Simulation summary

Crystal  Functional  Shortest nearest-neighbor distance across the interface [Å]  Interface dipole [eV]
tetragonal WB(001)/cubic InSb(110) stack  r²SCAN+rVV10  2.52  0.0470